DFT results

| crystal | case | functional | remark | result |
|---|---|---|---|---|
| 16-formula-unit anatase TiO2 cell containing 1 substitutional Nd_Ti and 1 interstitial H_i | minimum-energy configuration found, unstressed, SG Pm, ideal anatase axes a ≤ b, single-domain, T = 0 K, clamped strain | DFT-LDA | the same calculation in r2SCAN+rVV10 missed its lab check | b-axis large-signal dielectric constant κ for a ±1 MV/cm field swing 46.5; field-induced polarization along b at 1 MV/cm 4.03 μC cm⁻²; energy storage density at 1 MV/cm along b 2.01 J/cm³ |
| TiO2 in the rutile structure with Ti partially replaced by Zn and W (1 and 1, respectively, in 16 formula units) | lowest-energy configuration found, zero stress, Fmm2, ideal rutile axes a ≤ b, single domain at 0 K, clamped strain | GGA-PBEsol | the same calculation in r2SCAN+rVV10 missed its lab check; the cell is polar, so this may be a frozen ferroelectric's response; its symmetry isn't settled; undoped rutile TiO2 comes out much too soft | b-axis large-signal dielectric constant κ for a ±1 MV/cm field swing 240; field-induced polarization along b at 1 MV/cm 21.13 μC cm⁻²; energy storage density at 1 MV/cm along b 6.99 J/cm³ |
| 8-formula-unit SrTiO3 perovskite supercell with 6 Ba substituted for Sr and 6 Zr for Ti | single SQS, zero stress, Cm, pseudocubic a ≤ b ≤ c, monodomain, 0 K, clamped | r2SCAN+rVV10 with PBEsol's Born charges and ε∞ | not checked against measurements; the cell is polar, so this may be a frozen ferroelectric's response; omits the quantum motion that keeps real SrTiO3 non-polar | b-axis large-signal dielectric constant κ for a ±1 MV/cm field swing 73.7; induced polarization ΔP_b at 1 MV/cm (E ∥ b, polarity with the weaker response) 5.93 μC cm⁻²; stored energy density at 1 MV/cm along the b axis for the stiffer field polarity 2.82 J/cm³; induced polarization ΔP at E = 1 MV/cm in the more polarizable sense of b 6.95 μC cm⁻²; volumetric capacitive energy density at 1 MV cm⁻¹ along b, for the field sign giving the larger induced polarization 3.42 J/cm³ |
| layered Ruddlesden-Popper perovskite Sr4Zr3O10 | (001)-oriented single-domain P21/c film, misfit strain u_m = +2%, parent RP axes ordered a ≤ b, 0 K, fixed-strain boundary conditions | r2SCAN+rVV10 with PBEsol's Born charges and ε∞ | not checked against measurements; the Ruddlesden-Popper cell can't hold tilts that may lower it | large-signal out-of-plane permittivity over ±1 MV/cm 19.5; induced out-of-plane polarisation at a field of 1 MV/cm 1.63 μC cm⁻²; energy density ∫E dP on charging to 1 MV/cm along the surface normal 0.81 J/cm³ |
| TiO2:Zn (anatase, 1 Zn_Ti and 1 Zn_int in 16 formula units) | minimum-energy configuration found, unstressed, SG Pm, ideal anatase axes a ≤ b, single-domain, T = 0 K, clamped strain | GGA-PBEsol | the same calculation in r2SCAN+rVV10 missed its lab check; functionals give different space groups; the cell is polar, so this may be a frozen ferroelectric's response | a-axis relative permittivity between −1 and +1 MV/cm 91.1; a-axis polarisation induced by a field of 1 MV/cm in the less polarisable sense 6.45 μC cm⁻²; energy storage density (ESD) at 1 MV/cm in the stiffer of the ±a directions 2.94 J/cm³; dielectric polarisation induced along a by a 1 MV cm⁻¹ field in the higher-permittivity sense 9.50 μC cm⁻²; energy stored per unit volume at 1 MV/cm along a, in the more easily polarised sense 2.98 J/cm³ |
| perovskite CaTiO3 with 1 Ca replaced by Cd in a supercell of 8 formula units | no residual stress, S.G. Pm, a ≤ b ≤ c in the pseudocubic frame, single domain at 0 K under constant strain | r2SCAN+rVV10 with PBEsol's Born charges and ε∞ | this method missed its lab check; the perovskite cell's tilts and polarity may come from its cation order; the cell is polar, so this may be a frozen ferroelectric's response; r2SCAN+rVV10 overestimates undoped CaTiO3's permittivity | a-axis relative permittivity between −1 and +1 MV/cm 155; induced polarization along the a axis at E = 1 MV/cm 13.60 μC cm⁻²; stored energy density ∫E dP from 0 to 1 MV/cm along a 5.88 J/cm³ |
| perovskite SrTiO3 with 1 Na for Sr and 1 Ta for Ti in 8 formula units | one quasi-random cell, stress-free, space group Cm, pseudocubic axes a ≤ b ≤ c, single domain at 0 K and fixed strain | GGA-PBEsol | the same calculation in r2SCAN+rVV10 missed its lab check; seems to include a switch that may be irreversible; the cell is polar, so this may be a frozen ferroelectric's response; omits the quantum motion that keeps real SrTiO3 non-polar | secant permittivity along c between ±1 MV/cm 236; ΔP_c at 1 MV/cm (E ∥ c, stiffer sense) 8.73 μC cm⁻²; stored energy per unit volume at 1 MV/cm applied along c in the stiffer sense 3.91 J/cm³; ΔP_c at 1 MV/cm (E ∥ c, softer sense) 32.84 μC cm⁻²; U_stored (E = 1 MV/cm, E ∥ c, softer polarity) 7.21 J/cm³ |
| TiO2 in the rutile structure with Ti partially replaced by Zn and Sb (2 and 4, respectively, in 12 formula units) | lowest arrangement found, stress-free, space group Cmmm, the ideal rutile cell's axes a ≤ b, single domain at 0 K and fixed strain | r2SCAN+rVV10 with PBEsol's Born charges and ε∞ | this method missed its lab check; undoped rutile TiO2 comes out much too soft | secant permittivity along c between ±1 MV/cm 38.7; field-induced polarization at 1 MV/cm along the c axis 3.34 μC cm⁻²; stored energy density at 1 MV/cm along the c axis 1.66 J/cm³ |
| layered Ruddlesden-Popper perovskite Ca5Ti4O13 | mechanically clamped, single domain, 0 K, stress-free Cmc2_1 with a ≤ b along the ideal RP cell | r2SCAN+rVV10 with PBEsol's Born charges and ε∞ | this method missed its lab check; the cell is polar, so this may be a frozen ferroelectric's response | b-axis large-signal dielectric constant κ for a ±1 MV/cm field swing 136; induced polarization ΔP_b at 1 MV/cm (E ∥ b, polarity with the weaker response) 11.35 μC cm⁻²; stored energy density at 1 MV/cm along the b axis for the stiffer field polarity 4.43 J/cm³; induced polarization ΔP at E = 1 MV/cm in the more polarizable sense of b 12.59 μC cm⁻²; volumetric capacitive energy density at 1 MV cm⁻¹ along b, for the field sign giving the larger induced polarization 5.43 J/cm³ |
| anatase cell of 16 TiO2 units with 1 Y and 1 Sb occupying Ti positions | energetically most favorable arrangement found, stress-free cell (C2), referred to ideal anatase axes with a ≤ b, mechanically clamped single-domain response at 0 K | GGA-PBEsol | the same calculation in r2SCAN+rVV10 missed its lab check; seems to include a switch that may be irreversible; the cell is polar, so this may be a frozen ferroelectric's response | b-axis large-signal dielectric constant κ for a ±1 MV/cm field swing 82.2; induced polarization ΔP_b at 1 MV/cm (E ∥ b, polarity with the weaker response) 4.87 μC cm⁻²; stored energy density at 1 MV/cm along the b axis for the stiffer field polarity 2.41 J/cm³; induced polarization ΔP at E = 1 MV/cm in the more polarizable sense of b 9.50 μC cm⁻²; volumetric capacitive energy density at 1 MV cm⁻¹ along b, for the field sign giving the larger induced polarization 2.88 J/cm³ |
| rocksalt MgO with 2 Mg replaced by Cd in a supercell of 16 formula units | one quasi-random cell, stress-free, space group Fmmm, pseudocubic axes a ≤ b ≤ c, single domain at 0 K and fixed strain | r2SCAN+rVV10 with PBEsol's Born charges and ε∞ | not checked against measurements; r2SCAN+rVV10 misses the rise in permittivity seen in real (Be,Mg)O films | secant permittivity along c between ±1 MV/cm 11.8; field-induced polarization at 1 MV/cm along the c axis 0.96 μC cm⁻²; stored energy density at 1 MV/cm along the c axis 0.48 J/cm³ |